At the WC level, ScNiCr₂O₆ (R3) (-3.6% uniaxial strain along [11-20]) shows a density of states within about 0.2 eV of the Fermi level of 0.479 states/eV per atom, a spin polarisation near the Fermi level of 99.98 % and a largest spin moment on one atom of 2.397 μB.
According to DFT (PBEsol), CdHg₃Te₄ (Pmn2₁) has a volume of 35 Å³ per atom.
At the mBEEF level, Hf₃S (P6₃22) shows a formation energy of -0.6 eV per atom.
At the PET-OMat-S (machine-learned potential) level, Rb₂Si₂Se₅ (C2/c) (-3.6% biaxial strain in the (001) plane) shows an energy relative to the unstrained cell of 4.796 meV/atom and a mean in-plane stress, positive in tension of -0.644 GPa.